coherent epitaxial W film on V(110) | r²SCAN+rVV10 (remark: this method missed its lab check on wetting; the slab's magnetism may be an artefact) | incremental formation energy per atom of layer 2 vs. unstrained bulk metal: 0.33 eV | incremental formation energy per atom of layer 3 vs. unstrained bulk metal: 0.28 eV | subsurface burial energy of the first monolayer, per atom (negative if burial is favored): -0.08 eV
gas-phase reaction [AlMe2(SH)]2 → 2 AlMe2(SH) | a collision-limit estimate on PBE0-D3(BJ) (remark: not checked against measurements) | upper-bound log10 k(p→∞) at 200 °C, with k in s⁻¹: 2.1 | upper-bound log10 k(p→∞) at 300 °C, with k in s⁻¹: 5.2 | upper-bound log10 k(p→∞) at 400 °C, with k in s⁻¹: 7.3
AlCl3 on p(2×2)-O/Ru(0001), 0.25 ML O in hcp hollows, molecularly adsorbed at 0.99 per nm² | r²SCAN+rVV10 (remark: not checked against measurements) | adsorption energy with respect to 1/2 Al2Cl6(g): -1.84 eV
amorphous 1:3:2 indium-gallium-zinc oxide, O atom (bonded to 1 Ga and 2 Zn at 1.85 to 1.94 Å), defect-free quenched configuration #3 | HSE06 on r²SCAN geometries (remark: such values missed their lab check; a learned potential made the glass) | ¹⁷O quadrupole coupling constant (C_Q): 5.15 MHz
4H-silicon carbide, C vacancy, 4H polytype, charge +1, spin 1/2, on the quasi-cubic site of C, about Cs symmetry, nucleus: C with 4 Si at 1.85 to 1.90 Å, 1.85 Å from the atom with the most spin, mean of 2 alike | PBEsol on HSE06 geometries | isotropic ¹³C hyperfine coupling constant: 20.4 MHz | axial component b of the carbon-13 hyperfine tensor (A∥ = a + 2b): 3.07 MHz | atomic spin population (Voronoi partitioning): 0.034 electrons
an O vacancy near the interface of amorphous ZrO2 on amorphous Al2O3, 3.0 Å into the amorphous Al2O3 from interface 1, at a site bonded to 3 Al | TASK (remark: one site in one model; not converged with the cell's size; a lower structure may be missing; the same calculation in HSE06 missed its lab check) | effective electron correlation energy, U_eff, of the defect in charge state +1: -0.76 eV
reaction 27/2 NiSi(s) + NiCp(NO)(g) → 29/4 Ni2Si(s) + 1/4 Si3N4(s) + 1/2 SiO2(s) + 5 SiC(s) + 5/2 H2(g) | rev-vdW-DF2 (remark: this method missed its lab check, putting depositions too far uphill) | reaction energy (electronic): -8.32 eV | Gibbs free energy of reaction at 200 °C and 1 bar partial pressure of each gas: -9.11 eV | Gibbs free energy of reaction at 300 °C and 1 bar partial pressure of each gas: -9.18 eV | Gibbs free energy of reaction at 400 °C and 1 bar partial pressure of each gas: -9.25 eV
niobium (Nb) (space group Im-3m), Ti impurity | RPBE on r²SCAN geometries (remark: the same calculation in r2SCAN missed its lab check on differences between solutes) | Q_vac (equilibrium, from the most stable site): 3.04 eV
α-cristobalite SiO2(101) at a single-silanol coverage of 4.9 groups/nm², etch step (*O)GeF3 + HCl(g) → *OH + GeClF3(g) (HCl breaking the last Ge-O back bond; once the site has reacted with 2 HF; Ge in place of the reacting Si atom; the site also has a dative bond to *OH), cell area 1.63 nm² | HSE06-D3(BJ)//r²SCAN+rVV10 (remark: r2SCAN+rVV10 missed its lab check on barriers) | ΔE‡ relative to the adsorbed reactants: 1.08 eV | energy of the transition state with respect to the infinitely separated reactants: 0.67 eV | reverse activation barrier with respect to the adsorbed final state: 1.28 eV
the gas-phase dissociative electron attachment e⁻ + TiCl3(OPh) → TiCl3⁻ + OPh | B2GP-PLYP-D3(BJ)//ωB97X-D3(BJ) (remark: not checked against measurements; spin-contaminated) | Eth (thermochemical, 0 K): 1.70 eV
tantalum (Ta) (space group Im-3m), compressed along the [110] axis, cell otherwise free to relax | r2SCAN | transverse strain perpendicular to the loading direction and to [001] at 0.8% compressive strain: 0.2 % | transverse strain perpendicular to the loading direction and to [001] at 2% compressive strain: 0.5 % | transverse strain perpendicular to the loading direction and to [001] at 4% compressive strain: 1.0 % | transverse strain perpendicular to the loading direction and to [001] at 6% compressive strain: 1.8 % | transverse strain perpendicular to the loading direction and to [001] at 8% compressive strain: 2.6 % | transverse strain perpendicular to the loading direction and to [001] at 10% compressive strain: 3.0 %
aqueous reaction H2O2 + H10Si5 (SMILES [SiH2]1[SiH2][SiH2][SiH2][SiH2]1) → H2O + H10OSi5 (SMILES O1[SiH2][SiH2][SiH2][SiH2][SiH2]1), 1 M in pure H2O, no dissociation, no explicit solvent waters | PBE0-D3(BJ)/SMD//B3LYP-D4 (remark: checked against only a few measurements) | reaction free energy at 25 °C: -461.3 kJ/mol
β-Si3N4(0001) with 6.0 NH2 and 6.0 NH per nm², etch step (*N)2(*NH)HfF + HF(g) + H2O(g) → (*N)2HfF2···*NH2 + H2O(g) (HF adding across the Hf-N back bond (to *NH), with H2O as the proton's relay; Hf in place of the reacting Si atom; the site also has a dative bond to *NH), 1.50 nm² cell | rev-vdW-DF2//r²SCAN+rVV10 (remark: r2SCAN+rVV10 missed its lab check on barriers) | ΔE‡ relative to the adsorbed reactants: 0.42 eV | energy of the transition state with respect to the infinitely separated reactants: -0.76 eV | reverse activation barrier with respect to the adsorbed final state: 1.11 eV | overall activation barrier including desorption (largest uphill energy difference from any state to a later one): 0.42 eV
tmeda adsorbed on Si-terminated CoSi2(111) precovered with 16.1 Si per nm², 1.12 nm² cell, tmeda: tetramethylethylenediamine | RPBE//rev-vdW-DF2 (remark: the same calculation in rev-vdW-DF2 missed its lab check on clean surfaces) | adsorption energy E_ads (negative = bound): 0.71 eV | weakening of adsorption relative to the clean surface (positive if weaker): 0.65 eV
dissociative electron attachment to gas-phase SiHCl yielding SiH⁻ + Cl | PBE0-D3(BJ)//ωB97X-D3(BJ) (remark: not checked against measurements) | Eth (thermochemical, 0 K): 3.04 eV
bare amorphous HfO2, reaction Hf* + CH3COOH(g) → Hf(CH3COO)* + H* (on O) at a top Hf atom (originally bonded to 5 O), 1.19 nm² cell | HSE06-D3(BJ)//r²SCAN+rVV10 (remark: not checked against measurements; one patch of a glass that a learned potential made) | ΔE_uptake of the ligand: -2.85 eV